First-principles data

Task: estimate the PBEsol+DMFT result for delafossite PdCoO2.
Answer: largest lasting moment of a d shell in the paramagnet 0.090 μB and largest instantaneous moment of a d shell 1.031 μB

Task: estimate the PBEsol+DMFT result for Al_{Co} in IrCo2Ni (#123) (sublattice concentration 1/16).
Answer: largest lasting moment of a d shell in the paramagnet 0.945 μB and largest instantaneous moment of a d shell 1.686 μB

Q: What does PBEsol+DMFT give for Y2V2O7 (Fd-3m)?
A: The largest lasting moment of a d shell in the paramagnet is 0.985 μB and the largest instantaneous moment of a d shell is 1.523 μB.

Task: estimate the PBEsol+DMFT result for orthorhombic CaVO3 (Pnma).
Answer: largest lasting moment of a d shell in the paramagnet 0.424 μB and largest instantaneous moment of a d shell 1.573 μB